First-principles data

Formula; Space group; System; Method; Remark; Result; experiment
ordered In0.5Al0.5Sb; #156; -; DFT (PBEsol); -; cell volume per atom 32 Å³ per atom; -
Zr2CN; #123; shear strain of +1.2% between the [110] and [001] directions; DFT (PBEsol); -; "electronic DOS in a window of about ±0.4 eV centered on the Fermi energy 0.258 states/eV per atom; elastic strain energy 0.886 meV/atom; shearing stress 1.937 GPa"; -
iron(II,III) oxide (Fe3O4); #216; -; DFT (PBEsol); -; bulk modulus K 145 GPa; Fe3O4 (Fd-3m): bulk modulus = 182 GPa
AuAg2Sb2; #164; external pressure of 2 GPa; revPBE+D3(BJ); -; electronic DOS in a window of about ±0.2 eV centered on the Fermi energy 0.373 states/eV per atom; -
Sr3Hf2SnO9; #123; -; HSE06@PBE; -; computed minimum vertical band gap 5.052 eV; -
RuTaO4; #65; -; PBE+U; -; "electronic DOS in a window of about ±0.2 eV centered on the Fermi energy 0.554 states/eV per atom; spin polarization P close to the Fermi level -49.11 %; maximum site-projected spin moment 0.732 μ_B"; -
ordered Zr0.5Ti0.5N; #123; external pressure of 1.5 GPa; DFT (PBEsol); -; "lattice constant a 3.117 angstrom; unit-cell edge length c 4.387 angstrom; mass per unit volume 6.512 g cm⁻³; mean nearest-neighbour distance 2.193 angstrom; shortest bond length from Zr to its first coordination sphere 2.193 angstrom; maximum first-shell bond length around zirconium 2.204 angstrom"; -
CaIn2Si2; #99; -; MACE-MPA-0 (machine-learned potential); -; lowest zone-center optical phonon frequency (negative if imaginary) 73.12 cm-1; -
YZrCl2; -; two-dimensional crystal; DFT (PBE); -; "lattice constant a 3.579 angstrom; mean nearest-neighbour distance 2.706 angstrom; thickness between the outermost atoms 6.099 angstrom; shortest bond length from Cl to its first coordination sphere 2.666 angstrom; maximum first-shell bond length around chlorine 2.746 angstrom"; -
KTlBr2; #164; -; PET-MAD-S 1.6 (machine-learned potential); -; lowest zone-center optical phonon frequency (negative if imaginary) 36.84 cm-1; -
ordered MgS0.5Se0.5; #115; -; PET-MAD-S 1.6 (machine-learned potential); without LO-TO splitting; maximum zone-center phonon frequency (no LO-TO splitting) 329 cm-1; -
zinc oxide (ZnO); #216; -; DFT (PBEsol); -; "lattice constant a 4.551 angstrom; mass per unit volume 5.734 g cm⁻³; mean nearest-neighbour distance 1.971 angstrom; shortest bond length from Zn to its first coordination sphere 1.971 angstrom; maximum first-shell bond length around zinc 1.971 angstrom"; "a = 4.47 Å (zinc-blende); ZnO (zincite, P63mc): density = 5.68 g/cm³ (specific gravity)"